DFT results

PBEsol run on MoNbHf₂C₄ (11-20) surface [No. 160], t_film = 6.4 Å finished: WF = 3.80 eV
PBEsol0 run on BeMgSe₂ [No. 8] finished: theoretical largest eigenvalue gap in the neighborhood of the Fermi level = 4.291 eV, theoretical HOMO-LUMO gap = 4.291 eV
r2SCAN+rVV10 run on hexagonal W₂N₃, freestanding sheet, 1-layer finished: N(E) within ~0.2 eV of E_F = 0.363 states/eV per atom
r2SCAN+D3(BJ) run on As2Se3 [C2/m], sheet, 2 layers finished: mean nearest-neighbor separation = 2.478 Å, vertical height h between the lowest and highest atoms = 12.73 Å, average interlayer spacing = 6.816 Å